Calculated properties

Cd3 Mg1 S3 Se2 Zn1 (No. 8)
functional: DFT-LDA
remark: doubtful: it includes the strain energy of another functional's geometry
formation energy referenced to the Cm phases of Cd₄ZnS₃Se₂ and Mg₄ZnS₃Se₂: 7.984 meV atom⁻¹